Simulation summary

GLLB-SC predicts that PbGe2Si3N8 (R-3m) has a me* of 0.30 m0.

r²SCAN predicts that SrPb3S4 (Pm-3m) has a me* of 0.18 m0.

GGA-PBEsol predicts that KNa2P (Fm-3m) has a me* of 0.12 m0.

TASK gives BaBeSbH (P3m1) a me* of 0.56 m0.

GGA-PBEsol gives ordered Ga0.2Al0.8Sb (I-4) (remark: doubtful) a me* of 0.16 m0.

vdW-DF3-opt2 predicts that GaYSc2N4 (C2/m) has a me* of 0.33 m0.

HSE06 gives CdHgSTe (Pm) a me* of 0.07 m0.

SCAN gives AlInPSb (P-4m2) a me* of 0.08 m0.

mBJ gives ZnRbP (P4/nmm) a me* of 0.30 m0.

rVV10 gives SnIn2F4 (I4/mmm) a me* of 0.32 m0.

GGA-PBEsol gives Mg3HgSe3Te (P3m1) a me* of 0.10 m0.

r²SCAN gives AlInSc2N4 (P2/m) a me* of 0.53 m0.